DFT results

The (100) surface plane of tetragonal Pt₄Sr₂Si₃ (space group I4̄m2, No. 119) (8.3 Å slab) was studied in HSE, where its density of states within about 0.2 eV of the Fermi level equals 0.437 states/eV per atom.
Within r²SCAN, Ti6Ge2Pt (space group P-62m) is found to have a volume of 16.4 Å³ per atom.
Within DFT-LDA, a Ga substitutional on Al (4-fold site) in monoclinic Al₄NiSc (space group P2₁/m, No. 11) (1 in every 16 substituted) is found to have a density of states within about 0.4 eV of the Fermi level of 0.336 states/eV per atom.
Within r²SCAN, a neutral Pt self-interstitial in hexagonal Al₃PtY₃Ge₂ (space group P6̄2m, No. 189) (calculated in a cell of 27 atoms) is found to have a density of states within about 0.4 eV of the Fermi level of 0.356 states/eV per atom.